a single interstitial Co atom in a-Al3O3N (charge +1, mean over cells) was studied in r2SCAN (remark: a learned potential made the glass), where its Bader charge of cobalt (Co) at the beginning of the diffusion hop equals 0.66 e, its total magnetisation at the starting point of the migration path equals 2 μB, its nearest-neighbor distance of Co in the initial state of migration equals 2.00 Å and its network deformation energy of the glass in the initial configuration of the diffusion hop equals 0.79 eV.